Calculated properties

| formula | case | method | remark | binding energy ΔE_b at E_F − E_V(Si) = 0 (reference: H interstitial 7.9 Å into the Si, positive for a bound state) [eV] |
|---|---|---|---|---|
| B on Si's site with added H near the interface of HfO2 on Si(001) | 0.0 Å into the amorphous HfO2 from interface 1, the upper (001) face of Si against HfO2 | r2SCAN meta-GGA | one site in one model; includes a wider rearrangement of the stack; the passivant doesn't stay bonded at the defect; not checked against measurements | 1.87 |